Calculations on the reaction Ru(chd)(CO)2* → Ru(chd)(CO)* + CO* on Ru(0001) (chd: 1,3-cyclohexadiene) with harmonic transition-state theory on RPBE//rev-vdW-DF2 yield a base-10 logarithm of the forward reaction rate constant in s⁻¹ at 200 °C of 10.6, a base-10 logarithm of the forward reaction rate constant in s⁻¹ at 300 °C of 11.1, a base-10 logarithm of the forward reaction rate constant in s⁻¹ at 400 °C of 11.4 and a log10(k_rev/s⁻¹) at 300 °C, per site at unit coverages of 12.2.
With harmonic transition-state theory on RPBE//rev-vdW-DF2, we obtain for the reaction Mo(PhEt)2* → Mo(PhEt)* + PhEt* on Mo(321) (PhEt: ethylbenzene) (remark: the barrier may be too low, as DFT didn't follow the whole path) a base-10 logarithm of the forward reaction rate constant in s⁻¹ at 200 °C of 9.9, a base-10 logarithm of the forward reaction rate constant in s⁻¹ at 300 °C of 10.5, a base-10 logarithm of the forward reaction rate constant in s⁻¹ at 400 °C of 10.9, a log10(k_rev/s⁻¹) at 300 °C, per site at unit coverages of 10.0 and a base-10 logarithm of the reactive sticking coefficient at 300 °C of 0.0.